Simulation summary

crystal; space group; functional; minimum eigenvalue of the hole effective-mass tensor [m0]; hole effective mass in the heaviest direction [m0]; energy separation to the next band at the valence band maximum [eV]; smallest splitting between the lowest and next conduction bands near the conduction band minimum [eV]; minimum splitting between the top two valence bands near the VBM [eV]
PbAs2O6; P-31m; a calculation of effective masses (r²SCAN on HSE06+D3's structure, without spin-orbit coupling); 0.38; 0.95; 1.67; 2.04; 1.46